Computed values

bilayer of H-WSeTe (Se-W-Te from the bottom) on H-WSeTe (Te-W-Se from the bottom) in AbA CbC stacking, stacking listed bottom to top, anions in uppercase; r²SCAN+rVV10 (remark: not checked against measurements); relative energy with respect to AbA BaB stacking 14.62 meV per unit cell; vertical distance between the nearest atomic planes of adjacent layers 3.243 Å; interlayer shear mode (SM) frequency for rigid layers 11.5 cm⁻¹; rigid-layer breathing mode frequency 22.2 cm⁻¹